DFT results

[hybrid DFT (HSE06)] (100)-oriented ordered Mg0.5Cd0.25Zn0.25Se surface [#121], slab thickness = 11.8 Å: calculated band gap = 1.5 eV
[hybrid DFT (HSE06)] (001)-oriented CsKO surface [#12], slab thickness = 13.5 Å: calculated band gap = 1.4 eV
[DFT (r2SCAN)] Rh2ZnB [Cmcm]: calculated band gap = 0.0 eV
[DFT (r2SCAN)] InSbO3 [#160]: calculated band gap = 3.5 eV
[evGW0@PBEsol] Sc3Ag3TeSe5 [P31m]: calculated band gap = 1.7 eV
[GAM] Cu2MgTiSTe3 [#8]: calculated band gap = 0.4 eV
[HISS] Y6Ru5Ag, thin film exposing the (001) face, t_film ≈ 7 Å, surface ∥ parent {110}_cubic, outermost Ru → Fe: calculated band gap = 0.0 eV
[SCAN] InSnI3 [R-3]: calculated band gap = 2.1 eV
[HSE12s] (100)-oriented ScRuNiSi2 surface [#119], slab thickness = 5.8 Å: calculated band gap = 0.0 eV
[MGGAC] Ac2Cu2O2SeS [#74]: calculated band gap = 2.2 eV
[PBEsol+DMFT] CaCoSb2 [P4/nmm]: calculated band gap = 0.0 eV
[DFT (PBEsol)] (110)-oriented ordered GaP0.5Sb0.5 surface [#122], slab thickness = 16.3 Å: calculated band gap = 0.7 eV